We ran CCSD(T)//ωB97X-D3(BJ) on the gas-phase ion-pair formation e⁻ + tmeda → CH2NMe2⁺ + CH2NMe2⁻ + e⁻ (parent molecule: tetramethylethylenediamine) (remark: not checked against measurements) and found that its thermochemical onset at 0 K is 8.74 eV.
We ran B2GP-PLYP-D3(BJ)//ωB97X-D3(BJ) on the reaction Co(NH₂)(g) + e⁻ → Co(g) + NH₂⁺(g) + 2e⁻ (remark: not checked against measurements) and found that its thermochemical onset at 0 K is 13.38 eV.
We ran B2GP-PLYP-D3(BJ)//ωB97X-D3(BJ) on the gas-phase ion-pair formation e⁻ + RhCl(CO) → RhCl⁻ + CO⁺ + e⁻ (remark: not checked against measurements; a ground state's spin is unsure) and found that its thermochemical onset at 0 K is 14.64 eV.
When WCl₂⁻ formation by electron attachment to gas-phase WCl₃ with loss of a neutral chlorine atom is calculated with B2GP-PLYP-D3(BJ)//ωB97X-D3(BJ) (remark: not checked against measurements; a ground state's spin is unsure), the thermochemical onset at 0 K is 2.47 eV.
We ran CCSD(T)//ωB97X-D3(BJ) on the gas-phase dissociative ionization e⁻ + Ga(OiPr) → Ga + OiPr⁺ (rearranged) + 2 e⁻ (remark: not checked against measurements) and found that its thermochemical onset at 0 K is 9.90 eV.
We ran B2GP-PLYP-D3(BJ)//ωB97X-D3(BJ) on the ionizing electron–PdO(OH) collision in the gas phase that yields the PdO cation, a neutral OH fragment and 2 free electrons (remark: not checked against measurements) and found that its thermochemical onset at 0 K is 11.69 eV.
When the electron-induced dipolar dissociation of gaseous CH₂SiH₃ into H⁻ and rearranged SiH₃CH⁺ (parent molecule: silylmethyl radical) is calculated with PBE0-D3(BJ)//ωB97X-D3(BJ) (remark: not checked against measurements), the thermochemical onset at 0 K is 10.42 eV.
When the gas-phase dissociative ionization e⁻ + ZnH(NEt2) → ZnH⁺ + NEt2 + 2 e⁻ is calculated with B2GP-PLYP-D3(BJ)//ωB97X-D3(BJ) (remark: not checked against measurements), the thermochemical onset at 0 K is 10.98 eV.
When WCl₃(NH₂)⁻ formation by electron attachment to gas-phase WCl₄(NH₂) with loss of a neutral chlorine atom is calculated with PBE0-D3(BJ)//ωB97X-D3(BJ) (remark: not checked against measurements), the thermochemical onset at 0 K is 1.52 eV.
We ran PBE0-D3(BJ)//ωB97X-D3(BJ) on the gas-phase dissociative ionization e⁻ + SiHClBrI → SiClBrI⁺ + H + 2 e⁻ (remark: not checked against measurements) and found that its thermochemical onset at 0 K is 11.11 eV.
We ran B2GP-PLYP-D3(BJ)//ωB97X-D3(BJ) on the gas-phase ion-pair formation e⁻ + ZnCpMe → ZnCp⁺ + CH3⁻ + e⁻ (remark: not checked against measurements) and found that its thermochemical onset at 0 K is 10.56 eV.
When MoS⁻ formation by electron attachment to gas-phase MoSCl with loss of a neutral chlorine atom is calculated with B2GP-PLYP-D3(BJ)//ωB97X-D3(BJ) (remark: not checked against measurements), the thermochemical onset at 0 K is 3.04 eV.
When the gas-phase dissociative electron attachment e⁻ + SiCl3(OPh) → SiCl3 + OPh⁻ is calculated with r2SCAN-D4//ωB97X-D3(BJ) (remark: not checked against measurements), the thermochemical onset at 0 K is 1.71 eV.
When the gas-phase ion-pair formation e⁻ + SiMe2(NC4H8) → SiMe(NC4H8)⁺ + CH3⁻ + e⁻ (ligand: pyrrolidino) is calculated with ωB97M-V//ωB97X-D3(BJ) (remark: not checked against measurements), the thermochemical onset at 0 K is 9.37 eV.
When the gas-phase DEA reaction TaClBr₂ + e⁻ → TaClBr + Br⁻ is calculated with B2GP-PLYP-D3(BJ)//ωB97X-D3(BJ) (remark: not checked against measurements; a ground state's spin is unsure), the thermochemical onset at 0 K is 0.90 eV.
We ran r2SCAN-D4//ωB97X-D3(BJ) on the gas-phase dissociative ionization e⁻ + SiCl2(NMe2)2 → SiCl2(NMe2)⁺ + NMe2 + 2 e⁻ (remark: not checked against measurements) and found that its thermochemical onset at 0 K is 10.54 eV.
We ran PBE0-D3(BJ)//ωB97X-D3(BJ) on electron-impact ion-pair formation from gas-phase WSF₄ giving WSF₃⁺ and F⁻ (remark: not checked against measurements) and found that its thermochemical onset at 0 K is 10.10 eV.
We ran B2GP-PLYP-D3(BJ)//ωB97X-D3(BJ) on dissociative electron capture by Y(NH₂) to form Y + NH₂⁻ in the gas phase (remark: not checked against measurements; an atom's spin-orbit lowering may be too small) and found that its thermochemical onset at 0 K is 3.67 eV.
When the gas-phase DEA reaction SnF₄(C₂H₄) + e⁻ → SnF₃(C₂H₄) + F⁻ is calculated with PBE0-D3(BJ)//ωB97X-D3(BJ) (remark: not checked against measurements), the thermochemical onset at 0 K is 1.05 eV.
When the fragmentation of gaseous MgCl(NH₂) into MgCl and NH₂⁻ upon electron capture is calculated with ωB97M-V//ωB97X-D3(BJ) (remark: not checked against measurements), the thermochemical onset at 0 K is 2.94 eV.
When the gas-phase dissociative electron attachment e⁻ + TiCp(NMe2) → Ti(NMe2) + Cp⁻ is calculated with r2SCAN-D4//ωB97X-D3(BJ) (remark: not checked against measurements; a ground state's spin is unsure), the thermochemical onset at 0 K is 2.51 eV.
When electron ionization of gaseous SbBr₂(NH₂) with neutral loss of SbBr₂ to leave NH₂⁺ and 2 free electrons is calculated with ωB97M-V//ωB97X-D3(BJ) (remark: not checked against measurements), the thermochemical onset at 0 K is 13.88 eV.
When the gas-phase ion-pair formation e⁻ + LaOF → LaF⁺ + O⁻ + e⁻ is calculated with ωB97M-V//ωB97X-D3(BJ) (remark: not checked against measurements), the thermochemical onset at 0 K is 11.30 eV.
We ran B2GP-PLYP-D3(BJ)//ωB97X-D3(BJ) on MoF₄⁻ formation by electron attachment to gas-phase MoF₅ with loss of a neutral fluorine atom (remark: not checked against measurements) and found that its thermochemical onset at 0 K is 1.61 eV.
When CCl₂⁻ formation by electron attachment to gas-phase CCl₂I with loss of a neutral iodine atom is calculated with CCSD(T)//ωB97X-D3(BJ) (remark: not checked against measurements), the thermochemical onset at 0 K is -0.03 eV.
We ran r2SCAN-D4//ωB97X-D3(BJ) on the gas-phase dissociative electron attachment e⁻ + ZnEt(SiMe3) → ZnEt + SiMe3⁻ (remark: not checked against measurements) and found that its thermochemical onset at 0 K is 1.95 eV.
When the gas-phase dissociative ionization e⁻ + SiCl2BrI → SiClBrI + Cl⁺ + 2 e⁻ is calculated with ωB97M-V//ωB97X-D3(BJ) (remark: not checked against measurements), the thermochemical onset at 0 K is 17.53 eV.
When the gas-phase dissociative electron attachment e⁻ + SiMe2(NHSiMe3) → SiMe2⁻ + NHSiMe3 is calculated with PBE0-D3(BJ)//ωB97X-D3(BJ) (remark: not checked against measurements), the thermochemical onset at 0 K is 3.26 eV.
When the gas-phase dissociative ionization e⁻ + TaCl(OMe) → Ta(OMe)⁺ + Cl + 2 e⁻ is calculated with B2GP-PLYP-D3(BJ)//ωB97X-D3(BJ) (remark: not checked against measurements; a ground state's spin is unsure), the thermochemical onset at 0 K is 11.92 eV.
When the gas-phase dissociative ionization e⁻ + GaCl2(NMe3) → GaCl2⁺ + NMe3 + 2 e⁻ is calculated with PBE0-D3(BJ)//ωB97X-D3(BJ) (remark: not checked against measurements), the thermochemical onset at 0 K is 9.37 eV.
We ran ωB97M-V//ωB97X-D3(BJ) on SiCl₂(NSi₂H₆)⁻ formation by electron attachment to gas-phase SiCl₃(NSi₂H₆) with loss of a neutral chlorine atom (remark: not checked against measurements) and found that its thermochemical onset at 0 K is 2.10 eV.
When the gas-phase dissociative electron attachment e⁻ + Ti(SMe)4 → Ti(SMe)3 + SMe⁻ is calculated with r2SCAN-D4//ωB97X-D3(BJ) (remark: not checked against measurements), the thermochemical onset at 0 K is 1.45 eV.